| Crystal | Symmetry | System | Functional | Remark | Result |
|---|---|---|---|---|---|
| the gas-phase addition Mo((CH3)3CN)2(N(CH3)2)2 + SiH4 → MoH(SiH3NC(CH3)3)((CH3)3CN)(N(CH3)2)2 | - | - | PBE0-D3(BJ)//ωB97X-D3(BJ) | not checked against measurements | reaction enthalpy ΔHr (298 K) -5.9 kJ mol⁻¹ |
| aqueous-phase reaction in which the ClO⁻ anion oxidizes the Si-H bond of a Si(SiH3)2(OH)-H cluster used to model silicon | - | 3 further explicit waters, etchant at 1 mol/L, multistep oxidation | r2SCAN-D4/SMD//B3LYP-D4 | this method missed its lab check; only the oxidant's O transfer was searched, and its Cl transfer may be much faster | largest free energy barrier at 25 °C measured from the reactants or any preceding minimum 32.4 kJ mol⁻¹; log10 of the reaction rate per bond in 1/s from the Eyring equation at 25 °C with 1 M etchant 7.1 |
| vitreous GeSe2 | - | one HF molecule, at one cell's bottleneck, centred 2.07 Å from the nearest atom of the undisturbed glass, closest contact H to Se 2.05 Å, at the transition state | r2SCAN+rVV10 | a learned potential made the glass; a lower path may be missing | q_Bader(molecule) -0.11 e; molecular bond distance d_mol 0.962 Å; displacement of the most displaced atom of the amorphous host 0.87 Å; strain energy E_strain of the host glass 0.37 eV |
| wurtzite polymorph of ZnO with Se substituting for 4.17 of every 100 anions | - | stress-free, Zn48O46Se2 cell, uniform polarization reversal through the layered hexagonal structure | r2SCAN+rVV10 | not checked against measurements | ferroelectric switching barrier 145.0 meV per formula unit; ΔE(reversed − initial), same dopant site occupancy 0.0 meV per formula unit; spontaneous polarisation along c, taken as half the switched charge 83.5 μC/cm2 |
| amorphous indium-zinc oxide (1:2 In:Zn) | - | In atom (bonded to 5 O; 3.37 Å from the defect) at interstitial H (charge +1; as a hydroxyl; nearest metals Zn at 2.3 Å, Zn at 2.4 Å, Zn at 2.6 Å, Zn at 2.6 Å and Zn at 2.6 Å) | LAK on r2SCAN geometries | such values missed their lab check, which had only other elements; a learned potential made the glass; the sign means little, as η is near 1 | ¹¹⁵In nuclear quadrupole coupling constant (C_Q) -286 MHz |
| Al(CH3)3* → Al(CH3)2* + CH3* on the (110) face of RhAl, Al/Rh-terminated, with 11.9 F nm⁻² preadsorbed | - | 1.01 nm² cell | harmonic transition-state theory on RPBE//rev-vdW-DF2 | the surface itself rearranges; the layer rearranges into a lower form than its reference; an adsorbed state may be short-lived; it may split as it lands; the layer has a lower arrangement that the search missed; the saddle has no imaginary mode on a rigid slab; counts from the reactant's rearranged layer; may include a further rebuilding of the surface; may be too fast, as any rise to the separated fragments isn't counted | base-10 logarithm of the forward reaction rate constant in s⁻¹ at 200 °C 12.4; base-10 logarithm of the forward reaction rate constant in s⁻¹ at 300 °C 12.4; base-10 logarithm of the forward reaction rate constant in s⁻¹ at 400 °C 12.4 |
| gaseous B(NH2) | - | name: amidoboron | G0W0@ωB97X-D3(BJ)//ωB97X-D3(BJ) | - | electron binding energy of occupied level 1, numbered downward from the highest with degenerate levels taken together 9.1 eV; electron binding energy of occupied level 2, numbered downward from the highest with degenerate levels taken together 12.4 eV; electron binding energy of occupied level 3, numbered downward from the highest with degenerate levels taken together 18.5 eV; electron binding energy of occupied level 4, numbered downward from the highest with degenerate levels taken together 18.6 eV |
| ordered Hf0.5Zr0.5O2 | Pc | pair made of tungsten at the hafnium position and magnesium at the hafnium position, polar orthorhombic phase, Hf and Zr in alternate (001) planes, charge -2, spin 1, about C1 symmetry, nucleus: Zr with 7 O at 2.07 to 2.31 Å, 3.4 Å from the atom with the most spin | r2SCAN on HSE06 geometries | not checked against measurements | ⁹¹Zr nuclear quadrupole coupling constant (NQCC) -20.2 MHz |